[rev-vdW-DF2] reaction cymene* + O* → cyclo[C(CH(CH3)2)CHCHC(CH2)CHCH]* + OH* on Ru(0001), cymene: p-cymene: C-H separation at the saddle point for the dissociating bond = 1.46 angstrom, r(H···O) of the newly forming bond in the transition structure = 1.39 angstrom, magnitude of the TS imaginary frequency with the slab atoms held fixed = 1428 cm^-1, net adsorbate charge at the transition state from Bader analysis = -1.08 e, ΔZPE‡ (forward) = -0.17 eV
[r²SCAN] amorphous In-Ga-Zn oxide (In:Ga:Zn = 5:1:3), In atom (with a share of the trapped electrons; neighbours O at 2.15, 2.19, 2.23 and 2.34 Å; nearest metal Zn at 2.61 Å; 3.88 Å from the defect) at interstitial H (charge -1; as a hydroxyl; nearest metals Zn at 2.3 Å, Zn at 2.6 Å, Zn at 2.6 Å, In at 2.7 Å and Ga at 3.0 Å) (remark: not checked against measurements; a learned potential made the glass; it may ionize in a larger cell; metals trap two of the electrons, and in HSE06 such forms are almost never as stable as charge +1; without the cell's charged background, about 0.2 eV higher per unit of positive charge; with the core hole its sign may differ): initial-state In 1s binding energy relative to the average for indium in the defect-free film = 0.45 eV, initial-state In 1s core-level binding energy shift relative to the same atom in the defect-free structure = 0.46 eV
[r2SCAN+rVV10] cluster of 2 Al atoms on Pt(111), best structure from the search, no reaction with the substrate (remark: this method missed its lab check; the program warned about an electronic state): Eb = [n E_adatom/slab − E_cluster/slab − (n − 1) E_slab]/n = -0.06 eV, energy cost of splitting off one atom as an isolated adatom = -0.12 eV, E/atom above the bulk metal = -1.48 eV, cohesive energy per atom of the adsorbed cluster, including its bonding to the surface, vs. free atoms (positive = bound) = 5.22 eV
[r²SCAN] sapphire (alumina), Gd_Al, charge state q = 0: off-center displacement of Gd = 0.41 angstrom
[transition-state theory on RPBE//r2SCAN+rVV10] α-cristobalite SiO2(101) surface with a single-silanol density of 4.9 nm⁻², reaction O-Zr(NMe2)3* → O-ZrH(NMe2)2* + MeN=CH2 (β-hydride elimination; following O-H* + Zr(NMe2)4 → O-Zr(NMe2)3* + HNMe2; the grafted Zr is bonded to one O and one OH of the surface), surface supercell of 1.63 nm² (remark: not checked against measurements; the products lie above the transition state): log10 of k in 1/s for the activated step at a temperature of 100 °C = -9.7, log10 of k in 1/s for the activated step at a temperature of 200 °C = -5.1, log10 of k in 1/s for the activated step at a temperature of 300 °C = -2.0, log10 of k in 1/s for the activated step at a temperature of 400 °C = 0.1
[HSE06] ordered In0.125Al0.875N [Cm], Si_N, atomically ordered alloy, substitution at the 2a Wyckoff site, 4 neighbouring Al atoms, average site–Al distance 1.94 Å (remark: not checked against measurements): no-phonon line energy for hole trapping by the defect in charge state -1 = 2.62 eV, Franck–Condon shift for hole capture at charge -1 = 0.62 eV, average phonon energy ⟨ħω⟩ for hole trapping at a defect of charge -1 = 74 meV, lower bound to the Huang-Rhys S factor for hole capture at a centre in charge state -1 = 8.4, classical barrier for nonradiative hole capture in charge state -1 = 1.62 eV, peak emission energy Eem for hole capture at charge -1 (if radiative) = 2.00 eV
[r²SCAN] Ga2O3 (amorphous), O atom (bonded to 3 Ga; 2.38 Å from the defect) at interstitial H (charge -1; as H on metal; nearest metals Ga at 1.5 Å, Ga at 2.9 Å, Ga at 2.9 Å, Ga at 3.0 Å and Ga at 3.0 Å) (remark: such values missed their lab check; a learned potential made the glass; usually not the lowest form at this charge; includes a lasting rearrangement of the glass): ¹⁷O quadrupolar coupling constant C_Q = 6.45 MHz, asymmetry parameter of the nuclear quadrupole interaction = 0.42
[B3LYP-D4/C-PCM with 12 explicit outer waters] [Sc(HO2)2(H2O)4]+ (solvent: water), dodecahedral, singlet, ligand bound by 2 O and 2 OH, protonated at coordinated O ×2; ligand, in any protonation state: peroxide: average distance between Sc and the ligand's coordinating O = 2.056 angstrom, mean bond length from Sc to the ligand's OH = 2.227 Å, average Sc–OH₂ bond length = 2.268 angstrom, H-bond count with outer waters (solute as donor) = 10, number of HOH···solute hydrogen bonds from the outer waters = 4
[a collision-limit estimate on PBE0-D3(BJ)] gas-phase reaction SeH(SiMe3) → SeH + SiMe3 (remark: not checked against measurements): upper-bound log10 k(p→∞) at 200 °C, with k in s⁻¹ = -20.0, upper-bound log10 k(p→∞) at 300 °C, with k in s⁻¹ = -13.6, upper-bound log10 k(p→∞) at 400 °C, with k in s⁻¹ = -9.0
[DD-PBE0] O-site N dopant in amorphous InGaZnO (In/Ga/Zn = 2/1/1), threefold O site in the pristine host, with Ga at 1.84 Å, Zn at 1.86 Å and In at 2.14 Å (remark: a learned potential made the glass; not checked against measurements, and a related check on crystals missed; one site in one model): energy of reaction of ½N2 with the oxygen vacancy of charge 0 to give a filled site of charge -1 (Fermi level at the bottom of the conduction band, negative if energetically favourable) = -0.06 eV, energy of reaction of ½N2 with the oxygen vacancy of charge +2 to give a filled site of charge -1 (Fermi level at the bottom of the conduction band, negative if energetically favourable) = -0.31 eV
[LAK on r2SCAN geometries] amorphous In-Ga mixed oxide with a molar In-to-Ga ratio of 3:1, O atom (bonded to 2 In and 1 Ga at 1.89 to 2.19 Å), undefected host, quenched structure no. 4 (remark: such values missed their lab check; a learned potential made the glass): ¹⁷O quadrupolar coupling constant C_Q = 2.41 MHz
[r²SCAN] copper (Cu) [Fm-3m], substitutional W-F pair (both on Cu sites), supercell with 108 lattice sites: W–F separation in the most stable configuration found = 2.07 angstrom
[harmonic transition-state theory on rev-vdW-DF2] splitting of chemisorbed CH2OH into adsorbed HCHO and a hydrogen adatom on Si-terminated Mo3Si(110) (remark: this method missed its lab check on barriers): log10(k1/s⁻¹), forward step, T = 200 °C = 6.5, log10(k1/s⁻¹), forward step, T = 300 °C = 7.6, log10(k1/s⁻¹), forward step, T = 400 °C = 8.4, 300 °C reverse rate constant per site at unit coverages, log10(k/s⁻¹) = 7.6
[RPBE//rev-vdW-DF2] CuAl2 [I4/mcm], (211) surface, outer planes as cut: Al/Al/Al/Al at depths of 0.0/0.3/0.4/0.7 Å, axes: 6.0 × 6.0 × 4.9 Å (remark: not checked against measurements): WF = 4.08 eV
[rev-vdW-DF2//r2SCAN+rVV10] TiN (100), bare, reaction Mo(cht)(CO)3 → C10H7MoO3* + H* (by C-H scission, on the surface's metal atoms; Mo(cht)(CO)3 = tricarbonyl(cycloheptatriene)molybdenum) at a full inhibitor layer of butanal (bound by butanal → C4H7O* + ½ H2; 5.6 per nm²), supercell area of 1.78 nm² (remark: not checked against measurements; a higher saddle may lie on the way): saddle-point energy relative to the isolated reactants = 3.62 eV, ΔE‡ shift of the TS level by the inhibitor (inhibited − uninhibited, best site on each) = 3.79 eV
[HSE06] H_i near the interface of Al0.25Ga0.75N grown pseudomorphically on GaN(0001), in the GaN layer, 2.7 Å from its Ga-polar (0001) boundary with Al0.25Ga0.75N (interface 1), +1 state bonded to 1 N, -1 state to 3 Ga (remark: one site in one model; shallow levels aren't counted; its depth differs with its charge): lowest-energy charge state with the Fermi level at the GaN valence band edge = 1 e, stable charge state for the Fermi level at the GaN conduction band minimum = -1 e
[ωB97M-V//ωB97X-D3(BJ)] gas-phase ion-pair production with cation rearrangement (e⁻ + Si(O)HBr → Si(O)H⁺ + Br⁻ + e⁻) (remark: not checked against measurements): thermochemical onset at 0 K = 6.47 eV
[ωB97X-D3(BJ)] gaseous MoCl2(NCMe)2⁺, quartet, cation of: bis(acetonitrile)dichloromolybdenum: central atom–ligand distance d(Mo–Cl) = 2.237 angstrom, central atom–ligand distance d(Mo–N) = 2.130 angstrom, ∠Cl–Mo–Cl = 124 degrees, Cl-Mo-N bond angle = 92 degrees, ∠N–Mo–N = 171 degrees
[scalar-relativistic MP2] neutral C atom interacting with a neutral Cd atom in vacuum, pair energy minus the sum of the isolated-atom energies, lowest state found (remark: not checked against measurements): V(r = 0.45 Å) = 821.7 eV, V(r = 0.5 Å) = 616.5 eV, V(r = 0.6 Å) = 346.5 eV, V(r = 0.7 Å) = 197.1 eV, V(r = 0.8 Å) = 116.1 eV, V(r = 0.9 Å) = 71.08 eV
[r2SCAN+rVV10] amorphous SiOCN with 11 at.% H (Si40O40N18C10H14 model), reaction Si-C + NH3 → Si-NH2 + H-C of one molecule with one Si-C bond, at one 1.98 Å bond picked for a low transition state and for a low product, with the attacked Si bonded to 2 O, 1 N and 1 C, and the leaving C to 2 H and 2 Si at angles of 97°, 109° and 140° to the bond (remark: this method missed its lab check on reaction energies; the glass is a bond-switching model): Gibbs free energy of reaction at 25 °C with each gas at 1 bar = -2.06 eV, Gibbs free energy of reaction at 400 °C with each gas at 1 bar = -1.50 eV, Gibbs free energy of reaction at 900 °C with each gas at 1 bar = -0.81 eV
[LAK on r2SCAN geometries] a-In–Ga–Zn–O with cation ratio In:Ga:Zn = 3:1:2, In atom (bonded to 5 O; 3.40 Å from the defect) at interstitial H (charge -1; as H on metal; nearest metals Zn at 1.7 Å, Ga at 1.8 Å, In at 2.6 Å, Ga at 3.2 Å and Zn at 3.2 Å) (remark: such values missed their lab check, which had only other elements; a learned potential made the glass; usually not the lowest form at this charge): ¹¹⁵In nuclear quadrupole coupling constant (C_Q) = -292 MHz
[HSE06 + Boltzmann transport with a constant relaxation time] TaPt2 [Cmcm], structure relaxed with r2SCAN, axes chosen so that a > b > c (remark: the same calculation in r2SCAN missed its lab check on Hall coefficients for a constant mean free path): normal Hall coefficient at 295 K (low field along a, negative for n-type conduction) = 2.52 ×10⁻¹⁰ m³/C, ordinary RH at 295 K (H ∥ b, low-field limit, negative if electron-like) = 1.09 ×10⁻¹⁰ m³/C, ordinary part of the weak-field Hall coefficient at 295 K for H//c (RH < 0 if electron-like) = 2.42 ×10⁻¹⁰ m³/C, low-field ordinary Hall constant at 295 K, averaged over field directions (positive if hole-like) = 2.01 ×10⁻¹⁰ m³/C
[r2SCAN+rVV10] imidazole adsorbed on W(110), with half a layer of O in threefold hollows (2×1), coverage 0.88 per nm², reacted: split into C3H3N2 (on W) and H (on W), 1 C-H bond opened (remark: not checked against measurements; other products may be lower): adsorption energy of the reacted state relative to the gas-phase molecule (negative if exothermic) = -2.46 eV
[r2SCAN-D4//ωB97X-D3(BJ)] gas-phase dissociative ionization e⁻ + AlMe(NMe3) → Al(NMe3)⁺ + CH3 + 2 e⁻ (remark: not checked against measurements): thermochemical onset at 0 K = 7.51 eV